Simulation summary

compound & space group & method & ΔE_f [eV per atom] \\
\hline
monoclinic Ho₂PmSe₆Tl₃ & No. 12 & r2SCAN+rVV10 & -1.60 \\
tetragonal copper bismuth oxide (Bi₂CuO₄) & No. 108 & r2SCAN+U & -1.15 \\
monoclinic Br₂HoI & No. 12 & r2SCAN+rVV10 & -1.95 \\
orthorhombic La₂Se₅Th & No. 62 & r2SCAN+rVV10 & -2.28 \\